HSE06 run on MoLi₂NaF₆ [R-3] finished: lattice constant a = 5.318 angstrom, unit-cell parameter c = 14.91 angstrom